Simulation summary

- Ti₂SnPbO₆ [P4/mmm]: DFT (PBEsol) (remark: without LO-TO splitting) top zone-centre optical mode 772 cm^-1
- CdAu [P6̄m2]: PBEsol+SOC DOS within ~0.2 eV of E_F 0.330 states/eV per atom
- Co3NiSi8 [Cmmm], at 5 GPa: DFT (PBE) DOS within ~0.4 eV of E_F 0.249 states/eV per atom
- Sr2TiPbO6 [P4/mmm]: DFT (PBEsol) (remark: doubtful: it includes the strain energy of another functional's geometry) E_form -2.44 eV per atom
- GaSe, sheet, +1.6% uniaxial strain along a shortest lattice vector, other dimensions held: HSEsol theoretical direct band gap 2.890 eV
- Al₂Mo [I4₁/amd], under an applied pressure of 6 GPa: SevenNet-l3i5 (machine-learned potential) V/N 14.7 Å3/atom
- MnKS₂ [C2/c], under uniaxial strain of -0.8% in the [100] direction: DFT (PBE) a-axis length 7.060 Å, cell parameter along the b axis 11.53 Å, c lattice constant 5.244 Å, mass per unit volume 2.650 g/cm3, average nearest-neighbour interatomic distance 2.471 Å, minimum first-shell coordination distance d_min of K 3.339 Å
- AlCoO₃ [R3̄], under an applied pressure of 3 GPa: PET-MAD-S 1.6 (machine-learned potential) V/N 8.4 Å3/atom